DFT results

[transition-state theory on r2SCAN+rVV10] 4H-SiC(0001) slab with every top-layer silicon atom terminated by one hydrogen atom, reaction Si-H* + MoOCl4 → Si-Cl* + MoHOCl3, A = 0.98 nm², P = 10 Pa (remark: this method missed its lab check on sticking probabilities; an electron probably moves on adsorption; on the hexagonally stacked one of this polytype's two terraces; with estimated vibrations): log10 of net reaction events per site per second at 150 °C, disregarding competing reactions = -18.5, log10 of net reaction events per site per second at 250 °C, disregarding competing reactions = -15.1, log10 of net reaction events per site per second at 350 °C, disregarding competing reactions = -12.7, log10 of net reaction events per site per second at 450 °C, disregarding competing reactions = -11.0
[PBEsol + Boltzmann transport with electron-phonon scattering] cubic Zr₃In (space group Pm3̄m) (remark: the same calculation in r2SCAN missed its lab check): resistivity due to electron-phonon scattering at 295 K = 28.5 micro-ohm cm, electron mean free path λ at 295 K, from the ρλ product and the phonon-limited resistivity = 5.13 nm
[r2SCAN+rVV10] α-cristobalite SiO₂(101) with 4.9 ≡Si-OH per nm² (one OH per surface Si bearing it), etch step (*O)3Si(OH) + HF(g) → (*O)2SiF(OH) + *OH (HF breaking the Si-O back bond, with a neighbouring group of the surface as the proton's relay), periodic surface cell, 1.63 nm² in area: r(Si–F) for the newly formed bond, product = 1.60 angstrom, length of the new O-H bond in the product (shorter of two) = 0.96 Å, length of the new O-H bond in the product (longer of two) = 0.96 Å
[harmonic transition-state theory on rev-vdW-DF2] SiCl(CH₃)₂* dissociation into SiClCH₃* and CH₃* on Ru(0001) (remark: this method missed its lab check on barriers): log₁₀ of the forward rate constant k_f (s⁻¹) at 200 °C = 9.7, log₁₀ of the forward rate constant k_f (s⁻¹) at 300 °C = 10.1, log₁₀ of the forward rate constant k_f (s⁻¹) at 400 °C = 10.4, base-10 logarithm of the per-site reverse rate constant in s⁻¹ at 300 °C and unit coverages = 5.5
[harmonic transition-state theory on r2SCAN+rVV10//rev-vdW-DF2] the reaction C2H5* → CH3* + CH2* on Si-terminated ZrSi2(021) (axes c < a < b) (remark: the same calculation in rev-vdW-DF2 missed its lab check on barriers): log₁₀ of the forward rate constant k_f (s⁻¹) at 200 °C = -11.8, log₁₀ of the forward rate constant k_f (s⁻¹) at 300 °C = -7.4, log₁₀ of the forward rate constant k_f (s⁻¹) at 400 °C = -4.3, base-10 logarithm of the per-site reverse rate constant in s⁻¹ at 300 °C and unit coverages = -10.4
[r²SCAN] ferroelectric orthorhombic ZrO₂, Ru interstitial defect (Ruᵢ) (remark: this charge state isn't settled): Q_Bader(Ru), q = +5 = 2.00 e, Q_Bader(Ru), q = +4 = 1.72 e, Q_Bader(Ru), q = +3 = 1.39 e, Q_Bader(Ru), q = +2 = 1.06 e, Q_Bader(Ru), q = 0 = 0.41 e, Q_Bader(Ru), q = -2 = -0.20 e
[r2SCAN+rVV10] MFM capacitor at V = 0 (film: Pca21 Hf₀.₅Zr₀.₅O₂ (111), both electrodes: Ru (0001)), 6 cation layers, ordered alloy, hcp Ru strained to match the film, abrupt interfaces, single domain, P referenced to cubic fluorite, 1/2 extra H per outermost cation at the top interface, P pointing toward that interface (remark: not checked against measurements): out-of-plane polarization at the film center normalized to the bulk value = 107 %
[r²SCAN] hexagonal CdS (space group P6₃mc), Mn_Cd at the (0001) I2 stacking fault, defect charge of 0 (remark: not checked against measurements): segregation energy at the site closest to the fault plane (negative = bound) = 0.003 eV, ΔE_seg (most favorable site near the fault, negative = segregation favored) = 0.002 eV, Δγ per 1% of sites (dilute random solution estimate) = 0.0 mJ/m²
[r²SCAN] polar orthorhombic HfO₂ (space group 29) with cation-site Sc at 6.25% and compensating O vacancies on 1.56% of the O sublattice, (111) layer strained biaxially by -3%, random alloy modelled by a single Hf₃₀Sc₂O₆₃ SQS, no domain walls, long axis as 1 and polarization direction as 3, fluorite taken as the nonpolar reference (remark: not checked against measurements): C11 = 443 GPa, C22 = 427 GPa, C33 = 422 GPa, C23 = 150 GPa, C13 = 149 GPa, C12 = 190 GPa
[DD-RSH-CAM] tetragonal HfO₂ (space group P4₂/nmc), Ta interstitial defect (Taᵢ) (remark: a lower state may be missing; spin-orbit coupling matters here, and is left out; less sure for a partly filled d or f shell; a charge may not be stable; this method missed its lab check): (3+/2+) triple donor level above the valence band = 4.64 eV, (3+/2+) triple donor level below the conduction band = 2.68 eV, (2+/+) double donor level above the valence band = 4.65 eV, (2+/+) double donor level below the conduction band = 2.67 eV
[GGA-PBEsol] SrHfO₃ ilmenite, unstressed (remark: not checked against measurements; the ilmenite-type cell's phonons weren't tested): total energy with respect to the perovskite phase = 376.4 meV per formula unit
[r2SCAN+rVV10] a free-standing (100) film of 8 cation layers cut from β (C2/m) Ga2O3, indexed on a 12.2 × 3.0 × 5.8 Å cell, bare (remark: the same calculation in HSE06 missed its lab check; the k-mesh can miss a band edge): IP (bulk VBM, average of both sides) = 7.33 eV
[GGA-PBEsol] Hf₀.₅Zr₀.₅O₂ in the polar orthorhombic Pca2_1 structure with La replacing 12.5% and Si replacing 6.25% of the cations, charge-balanced by vacancies on 3.12% of the O sites, no applied stress, one SQS realization with cell contents Hf₁₃Zr₁₃La₄Si₂O₆₂ (remark: not checked against measurements): cell length a = 5.334 angstrom, lattice parameter b = 5.105 angstrom, c lattice parameter = 5.121 angstrom
[HSE] Si-I, substitutional Zr impurity (Zr_Si), ground-state structure at each charge state q: relaxation volume ΔV_rel of the 0 charge state = 6.2 Å³, formation energy sensitivity to equibiaxial tensile strain in the (001) plane for the defect with charge 0, ∂E_form/∂ε = -48 meV/%, dE_f/dε for uniaxial stress ∥ [110] (ε > 0 in tension, q = 0, min. over orientations) = -84 meV/%, strain derivative of the defect formation energy for uniaxial stress along [110] (tensile strain positive), charge state 0, maximum over defect orientations = 39 meV/%
[r2SCAN+rVV10] benzotriazole adsorbed on bare Cu2O(111), non-dissociative adsorption, θ = 0.81 nm⁻²: deformation energy of the substrate = 0.45 eV, E_def(adsorbate) = 0.10 eV, E_int between the deformed adsorbate and surface = -2.46 eV, E_ads,nl (nonlocal dispersion part of the adsorption energy) = -0.30 eV
[ωB97M-V//ωB97X-D3(BJ)] the gas-phase dissociation Te(SiH3)Cl⁺ → Te(SiH3) + Cl⁺ (remark: not checked against measurements): energy of dissociation at 0 K = 7.04 eV